Calculated properties

| formula | symmetry | functional | remark | result |
|---|---|---|---|---|
| Ti2Co3Al | Cmmm | rSCAN | - | near-Fermi-level density of states (DOS, window half-width ≈ 0.2 eV) 0.334 states/eV per atom; degree of spin polarisation around E_F 91.37 %; highest spin magnetic moment among all atomic sites 1.127 Bohr magnetons |
| AlGa5InP7 | R3m, no. 160 | GGA-PBEsol | doubtful | static dielectric constant 12.6 |